Calculated properties

When TaN (P-6m2) (WC-type structure, in hydrostatic tension) is calculated with RPBE (remark: past the first instability in r2SCAN), the hydrostatic tensile stress at a mean linear strain of 12% is 51.2 GPa, the hydrostatic tensile stress at a mean linear strain of 14% is 52.3 GPa, the hydrostatic tensile stress at a mean linear strain of 16% is 52.4 GPa, the hydrostatic tensile stress at a mean linear strain of 18% is 51.8 GPa and the hydrostatic tensile stress at a mean linear strain of 20% is 50.6 GPa.
We ran HSE06 ΔSCF on r2SCAN+rVV10 geometries on a surface Hf atom (bonded to 6 O, and to N of the adsorbate; 1.2 Å below the adsorbate-free surface's top heavy atom) beside reacted SiMe2(NMe2)2 (split into C4H12NSi (on Hf and O) and C2H6N (on Hf)) on bare monoclinic HfO2(-111) (coverage 0.76 per nm²) (remark: its lab check passed, but had no case like this; its calibration, in a metal, may not carry over; other products may be lower; less sure for a transition metal in a compound) and found that its binding energy E_b of the hafnium 4f7/2 level with respect to the vacuum level of the surface without adsorbates (calibrated to one measured line) is 20.99 eV.
When gaseous PtF6 (name: platinum hexafluoride) is calculated with ωB97M-V//ωB97X-D3(BJ) (remark: the singlet is spin-contaminated, so the true gap is probably about twice this), the ΔE(triplet → singlet) excluding zero-point energy is 0.19 eV.
When the Y(Ge) defect in rutile GeO2 (q = -1, defect density 1×10²⁰ cm⁻³, without phonon-carrier scattering, orientational average) is calculated with PBEsol (partly with r2SCAN force constants) + T-matrix and Boltzmann transport (remark: the same calculation in r2SCAN missed its lab check on dopants that give free carriers; the defect's scattering is probably a little low; rough, as an atom is too loosely held to be harmonic), the lattice thermal conductivity (LTC) at T = 200 K is 53.4 W/m·K, the lattice thermal conductivity (LTC) at T = 400 K is 26.0 W/m·K and the lattice thermal conductivity (LTC) at T = 600 K is 17.3 W/m·K.
When a Cl atom (in Cl3W; bonded to W, and to 2 Ru of the surface) of the adsorbed product of the step WCl4* → WCl3* + Cl* (earlier: WCl5 dissociates at its bond to Cl) on clean (0001) surface of ruthenium (at a coverage of 0.99/nm²) is calculated with r2SCAN ΔSCF on r2SCAN+rVV10 geometries (remark: not checked against measurements; the product may have lower forms), the Cl 2p3/2 BE shift (after adding the work function of the surface without adsorbates, reference: Cl attached to H in HCl vapor) is -3.34 eV, the Cl 2p3/2 initial-state shift vs. H-bound Cl in HCl(g), adsorbate-free surface work function added is 1.20 eV and the Cl 2p3/2 core-level shift minus its initial-state part, both relative to Cl bonded to H in gas-phase HCl and with the adsorbate-free surface work function added is -4.54 eV.
When interstitial B at the 30° Shockley partial in Si (Fd-3m) (Burgers vector 1/6⟨112⟩, line along ⟨110⟩, glide plane (111), core structure: glide set, with its core atoms paired along the line, one defect per 15.4 Å of line) is calculated with DFT (r2SCAN) (remark: not checked against measurements), the +1/0 charge-state transition energy at the dislocation core, referenced to the bulk valence band edge is 0.20 eV, the 0/-1 charge-state transition energy at the dislocation core, referenced to the bulk valence band edge is 0.44 eV and the ε(+1/-1) − E_VBM in the bulk is 0.64 eV.
We ran PBEsol ΔSCF on r2SCAN+rVV10 geometries on a Si atom (in C3H9Si; bonded to 3 C, and to O of the surface) of the adsorbed product of the step O-H* + SiMe3(NMe2) → O-SiMe3* + HNMe2 on hydroxylated (001) face of anatase-phase TiO2 bearing 4.7 terminal OH groups per square nanometer (at a coverage of 0.78/nm²) (remark: its lab check passed, but had no case like this; the real surface's full reconstruction is left out; the product may have lower forms) and found that its binding energy E_b of the silicon 2p3/2 level with respect to the vacuum level of the surface without adsorbates (calibrated to one measured line) is 105.91 eV.
We ran rev-vdW-DF2 on the band of the O-H stretch of hydrogen-bonded OH bonded to two Al (the 3rd highest in wavenumber of 3 such; one mode per cell) at the reacting site after the step O-H* + SiMe3Cl → O-SiMe3* + HCl on hydroxylated α-Al2O3(0001) (15.3 bridging OH/nm²) (A_cell = 1.4 nm²) (remark: not checked against measurements; the product may have lower forms) and found that its infrared band strength per cell for out-of-plane polarisation is 0.5 km/mol.
When O-vacancy defect near the interface of an amorphous Al2O3 film on amorphous InGaZnO4 (2.0 Å into the amorphous Al2O3 from interface 2, total charge 0, reaction: the O vacancy + H2 → 2 H on its cations) is calculated with RPBE (remark: one path at one site in one model; may include a change elsewhere in the stack; not checked against measurements), the relative energy of the final state (zero: separated neutral site and H2 gas molecule) is 0.28 eV.
We ran rev-vdW-DF2//r2SCAN+rVV10 on acetic acid adsorbed on α-quartz SiO2(0001) with 9.7 geminal silanols per nm² (adsorbed without dissociation, 0.70/nm²) (remark: the same calculation in r2SCAN+rVV10 missed its lab check) and found that its E_ad (negative values indicate attraction to the surface) is -0.64 eV.
When the gas-phase dissociative electron attachment e⁻ + GeMe3(OCH2CF3) → GeMe3⁻ + OCH2CF3 is calculated with r2SCAN-D4//ωB97X-D3(BJ) (remark: not checked against measurements), the E_th (thermochemical, 0 K) is 2.80 eV.
We ran DD-PBE0 on HSE06 geometries on the P(N) defect in beta-Si3N4 (P63/m, hexagonal) (charge -1, spin 1/2, on the N site with 3 Si at a mean 1.74 Å, about C1 symmetry, nucleus: Si with 4 N at 1.71 to 1.73 Å, 4.77 Å from the atom with the most spin) (remark: this charge is never the stable one) and found that its Voronoi spin population of the atom is 0.018 electrons.